Simulation summary

Q: What does transition-state theory on r²SCAN+rVV10 give for the reaction Si-C + CH3OH → Si-OCH3 + H-C of one molecule with one Si-C bond in amorphous SiCN:H with a hydrogen content of 39 at.% (simulation cell Si36N22C28H54) (for one representative 1.87 Å Si–C bond, attacked Si coordinated by 1 N and 3 C, leaving C by 2 H and 2 Si, at 105°, 113° and 117° to the breaking bond) (remark: not checked against measurements; the glass is a bond-switching model; no tunnelling or back reaction)?
A: The log10 of the prefactor in s⁻¹ (including the zero-point term, 25 °C) is 12.5, the log10 of the rate constant in s⁻¹ (once the molecule is beside the bond, 400 °C) is -10.2, the log10 of the rate per bond in s⁻¹ (in equilibrium with the gas at 1 bar, 400 °C) is -13.8, the log10 of the prefactor in s⁻¹ (including the zero-point term, 400 °C) is 11.3, the log10 of the rate constant in s⁻¹ (once the molecule is beside the bond, 900 °C) is -1.4 and the log10 of the rate per bond in s⁻¹ (in equilibrium with the gas at 1 bar, 900 °C) is -6.2.